DFT results

Task: estimate the DFT (LDA) result for trigonal ordered Cs₀.₅K₀.₅Te₀.₅Se₀.₅ (No. 156) (under uniaxial strain of +2.4% in the [11-20] direction, other dimensions fixed).
Answer: strain energy E_s 1.929 meV/atom and longitudinal stress in uniaxial tension (+) or compression (−) 0.665 GPa

Q: What does DFT-HSE06 give for tetragonal MgCu₂Sr₂O₂Se₂ (No. 139) (under 16 GPa pressure)?
A: The unit-cell edge length a is 3.928 angstrom, the cell length c is 16.92 angstrom, the ρ_calc is 6.573 g/cm^3, the ⟨d_NN⟩ is 2.287 angstrom, the smallest first-neighbour distance of magnesium is 1.964 angstrom and the distance from magnesium to the furthest atom in its first coordination sphere is 1.964 angstrom.